DFT results

Q: What does PBE give for Li2AgAl [Fm-3m, cubic]?
A: The ΔHf is -0.2 eV per atom.

Task: estimate the LDA result for ordered ZnS0.5Te0.5 [P3m1, trigonal] (P3m1 order with 12% unlike pairs).
Answer: ΔHf -0.6 eV per atom

Q: What does PET-OMat-S (machine-learned potential) give for MoRuN2 [P63/mmc]?
A: The ΔHf is 0.0 eV per atom.

Task: estimate the MACE-MPA-0+D3(BJ) (machine-learned potential) result for In2Al2PBi3 [Pmm2, orthorhombic].
Answer: ΔHf 0.0 eV per atom

Task: estimate the MACE-MPA-0 (machine-learned potential) result for NiFe2 [Fm-3m, cubic].
Answer: ΔHf 0.5 eV per atom

Task: estimate the SevenNet-0 (machine-learned potential) result for TlIn3Sb4 [P3m1, trigonal].
Answer: ΔHf -0.1 eV per atom

Q: What does revPBE give for Sn6SSe5 [C2/m, monoclinic] (remark: doubtful: it includes the strain energy of another functional's geometry)?
A: The ΔHf is -0.4 eV per atom.

Q: What does rev-vdW-DF2 give for VMoC [P3m1, trigonal]?
A: The ΔHf is -0.4 eV per atom.

Q: What does r²SCAN give for Hf6VSiC4 [P-6m2]?
A: The ΔHf is -0.8 eV per atom.

Q: What does r2SCAN+rVV10 give for SiTe3O [Cm, monoclinic] (remark: doubtful: it includes the strain energy of another functional's geometry)?
A: The ΔHf is -0.1 eV per atom.

Task: estimate the PBE+U result for SrMn3Fe4O12 [Immm, orthorhombic].
Answer: ΔHf -1.9 eV per atom

Task: estimate the PBE result for SnPtS4 [C2/m, monoclinic] (remark: doubtful: it includes the strain energy of another functional's geometry).
Answer: ΔHf -0.4 eV per atom

Q: What does PBE give for HfZr2SnO8 [I-4, tetragonal] (remark: doubtful: it includes the strain energy of another functional's geometry)?
A: The ΔHf is -2.9 eV per atom.

Task: estimate the PBE+D3(BJ) result for Rb3GaP2 [C2/c, monoclinic] (remark: doubtful: it includes the strain energy of another functional's geometry).
Answer: ΔHf -0.4 eV per atom

Q: What does MACE-MPA-0+D3(BJ) (machine-learned potential) give for InGa2AsSb2 [Cm, monoclinic]?
A: The ΔHf is -0.1 eV per atom.

Task: estimate the BLYP result for ordered Cd0.5Hg2.5Sb2 [P-42m, tetragonal] (remark: doubtful: it includes the strain energy of another functional's geometry).
Answer: ΔHf 0.2 eV per atom

Task: estimate the PET-OMat-S (machine-learned potential) result for Zn6S3SeTe2 [P3m1].
Answer: ΔHf -0.6 eV per atom

Task: estimate the LDA result for PbSi3Ge4 [P3m1, trigonal] (remark: doubtful: it includes the strain energy of another functional's geometry).
Answer: ΔHf 0.2 eV per atom

Task: estimate the SevenNet-l3i5 (machine-learned potential) result for ordered Ga0.75Al0.25As [P3m1, trigonal].
Answer: ΔHf -0.4 eV per atom

Task: estimate the SevenNet-0 (machine-learned potential) result for SrYbMg4Bi4 [C2/m, monoclinic].
Answer: ΔHf -0.5 eV per atom

Q: What does rVV10 give for TiPdTe4 [P2/m, monoclinic]?
A: The ΔHf is -0.4 eV per atom.

Task: estimate the MACE-MPA-0 (machine-learned potential) result for Sc2Ti2O7 [Fd-3m, cubic].
Answer: ΔHf -3.3 eV per atom

Q: What does PBE give for TaMoCN [P3m1, trigonal] (remark: doubtful: it includes the strain energy of another functional's geometry)?
A: The ΔHf is -0.4 eV per atom.

Q: What does PBEsol give for ordered Ba0.5Sr0.5ZrO3 [Pmm2, orthorhombic]?
A: The ΔHf is -3.4 eV per atom.